Calculated properties

formula  system  theory  remark  result
amorphous In-Zn-O with In:Zn = 2:1  O atom (bonded to 2 In and 2 Zn; to 2 In and 1 Zn without the defect; 3.05 Å from the defect) at an O vacancy holding one H (charge -1; as H on metal; the missing O was bonded to 3 In and 1 Zn; nearest metals In at 1.9 Å, In at 2.1 Å, In at 2.6 Å, Zn at 2.7 Å and In at 2.9 Å)  LAK on r2SCAN geometries  such values missed their lab check; a learned potential made the glass; it may ionize in a larger cell; metals trap two of the electrons, and in HSE06 such forms are almost never as stable as charge +1  ¹⁷O C_Q 3.53 MHz
amorphous In-Ga-O with In:Ga = 1:1  O atom (bonded to 4 In; 3.97 Å from the defect) at interstitial H (charge -1; as H on metal; nearest metals In at 1.8 Å, Ga at 2.9 Å, Ga at 3.0 Å, Ga at 3.2 Å and Ga at 3.3 Å)  r²SCAN  such values missed their lab check; a learned potential made the glass; usually not the lowest form at this charge  ¹⁷O C_Q 0.53 MHz; electric field gradient asymmetry parameter 0.69
amorphous In-Ga-Zn-O (In:Ga:Zn = 1:3:2)  O atom (bonded to 1 Ga and 2 Zn; 3.02 Å from the defect) at an O vacancy holding one H (charge +1; as H on metal; the missing O was bonded to 2 Ga and 1 Zn; nearest metals Ga at 1.8 Å, Ga at 1.9 Å, Zn at 2.2 Å, Ga at 2.9 Å and Zn at 3.4 Å)  r²SCAN  such values missed their lab check; a learned potential made the glass  ¹⁷O C_Q 4.78 MHz; electric field gradient asymmetry parameter 0.43
amorphous In-Ga-Zn-O (In:Ga:Zn = 1:1:2)  O atom (bonded to 1 In, 2 Ga and 1 Zn at 1.86 to 2.33 Å), quenched sample no. 7, free of defects  r2SCAN with semicore states  such values missed their lab check; a learned potential made the glass  ¹⁷O C_Q 3.14 MHz